{"compound": "Nb2WMo", "space_group": "Fm-3m", "method": "PBEsol", "bulk modulus K [GPa]": 242}
{"compound": "MgRuAs", "space_group": "P-62m", "system": "(10-10) surface, 11.6 Å film", "method": "LDA", "remark": "doubtful: it includes the strain energy of another functional's geometry", "surface formation energy [J m-2]": 1.60}
{"compound": "Sc4BBrCl4", "space_group": "C2/m", "method": "r2SCAN+SOC", "DOS near EF (about ±0.4 eV) [states/eV per atom]": 0.374}
{"compound": "TiCuAl", "space_group": "I4mm", "method": "r2SCAN+rVV10", "DOS near EF (about ±0.4 eV) [states/eV per atom]": 0.648}
{"compound": "Ga3B3NAs5", "space_group": "P2", "system": "Se substituting for As (site 1 of 3), 1 in 10", "method": "HSE06", "computed widest band gap in the vicinity of the Fermi level [eV]": 0.288, "computed occupied-unoccupied gap [eV]": 0.000}
{"compound": "Ba2OsInO6", "space_group": "Fm-3m", "system": "K replacing Ba, 1/6 substitution", "method": "GAM", "remark": "not the ground state", "computed widest band gap in the vicinity of the Fermi level [eV]": 0.450, "computed occupied-unoccupied gap [eV]": 0.000}
{"compound": "Ti2MnFe (110)", "space_group": "P4/mmm", "system": "6.2 Å thick", "method": "PBEsol", "total magnetic moment per atom [μB per atom]": 0.44}
{"compound": "BaCaCu2Si2", "space_group": "P-3m1", "system": "neutral Ca vacancy, 24-atom cell", "method": "LDA", "remark": "doubtful: the average over energy may be far from the value at the Fermi level itself, and can even change the other way", "DOS near EF (about ±0.4 eV) [states/eV per atom]": 0.658}
{"compound": "Hf3ZrPd2 (110)", "space_group": "P4mm", "system": "4.6 Å thick", "method": "HSE06", "computed band-gap energy [eV]": 0.00}
{"compound": "NiAs-type AlP", "space_group": "P63/mmc", "system": "Te replacing P, 1/18 substitution", "method": "mBEEF", "DOS near EF (about ±0.4 eV) [states/eV per atom]": 0.065}
{"compound": "LaBi3", "space_group": "I4/mmm", "method": "r2SCAN+SOC", "DOS near EF (about ±0.2 eV) [states/eV per atom]": 0.683, "Fermi-surface average of vF [10⁵ m/s]": 5.262}
{"compound": "wolframite-type MgMoO4", "space_group": "P2/c", "system": "Zr replacing Mo, 12.5% Zr-doped", "method": "r2SCAN", "total magnetization of the cell [μB]": 2, "maximum local spin moment [μB]": 0.439}
{"compound": "Pd3Au3Ga2 (10-10)", "space_group": "P-62m", "system": "12.2 Å thick", "method": "HSE06", "workfunction [eV]": 4.75}
{"compound": "Fr2LaAgBr6", "space_group": "Fm-3m", "system": "neutral Br interstitial, 40-atom cell", "method": "r2SCAN", "total magnetization of the cell [μB]": 1, "maximum local spin moment [μB]": 0.322}
{"compound": "Zr2TiCu", "space_group": "P4/mmm", "method": "PBEsol", "elastic constant C13 [GPa]": 102.4, "elastic constant C33 [GPa]": 151.4, "elastic constant C44 [GPa]": 66.82, "isotropic Poisson ratio (VRH)": 0.326, "polycrystalline longitudinal elastic wave velocity vl [km/s]": 5.154, "S-wave velocity of the polycrystalline material [km/s]": 2.618}
{"compound": "Co3Si2Ge", "space_group": "P-3m1", "method": "HSE12", "computed band-gap energy [eV]": 0.00}
{"compound": "cubic perovskite CsCdF3", "space_group": "Pm-3m", "system": "Al replacing Cd, 1/7 substitution", "method": "LDA", "remark": "doubtful: it includes the strain energy of another functional's geometry", "substitution energy E_sub [eV]": -3.61}
{"compound": "Mg2SnGeN4", "space_group": "Pc", "method": "PBEsol", "a-axis length [Å]": 5.330, "lattice constant b [Å]": 5.713, "c-axis length [Å]": 8.582, "lattice angle β of the conventional cell [°]": 128.3}
{"compound": "CoGeTe", "space_group": "Pbca", "system": "neutral Co monovacancy, supercell size: 24 atoms", "method": "r2SCAN", "average nearest-neighbor outward relaxation at the defect site [Å]": 0.018, "maximum change in position of a host atom [Å]": 0.170}
{"compound": "SrRuGa (101)", "space_group": "P4/nmm", "system": "15.1 Å thick", "method": "MS1", "remark": "doubtful: it includes the strain energy of another functional's geometry", "surface formation energy [J m-2]": 1.08}
{"compound": "LaPdGa", "space_group": "P-62m", "system": "In replacing Pd (next to 3 Ga and 6 La), 16.7% In-doped", "method": "PBEsol", "DOS near EF (about ±0.4 eV) [states/eV per atom]": 0.629}
{"compound": "In3Ga3PAs5", "space_group": "P1", "method": "r2SCAN", "cell volume per atom [A^3/atom]": 25.0}
{"compound": "CaPb2SnTe3S", "space_group": "Pm", "method": "PBEsol", "cell volume per atom [A^3/atom]": 30.7}
{"compound": "Fe3CoNi (11-20)", "space_group": "R3m", "system": "3.7 Å thick", "method": "PBEsol+DMFT", "remark": "not the ground state", "computed band-gap energy [eV]": 0.00}